We ran r2SCAN+rVV10 on the reaction AlMe3 → AlMe2* + Me* (dissociative adsorption) on bare α-quartz SiO2(0001), closed by siloxane bridges (1.44 nm² cell) (remark: not checked against measurements) and found that its adsorption energy before reaction (negative if bound) is -0.57 eV.